nickel monosilicide [Pnma] (structure type MnP, lattice parameters b < a < c, [010] tensile test under uniaxial stress conditions) was studied in r2SCAN meta-GGA, where its interatomic distance for the most elongated Si–Si neighbor pair under 0% tensile strain equals 2.646 Å, its interatomic distance for the most elongated Si–Si neighbor pair under 1% tensile strain equals 2.655 Å, its interatomic distance for the most elongated Si–Si neighbor pair under 2.5% tensile strain equals 2.671 Å, its interatomic distance for the most elongated Si–Si neighbor pair under 5% tensile strain equals 2.700 Å, its interatomic distance for the most elongated Si–Si neighbor pair under 7.5% tensile strain equals 2.732 Å and its interatomic distance for the most elongated Si–Si neighbor pair under 8.8% tensile strain equals 2.747 Å.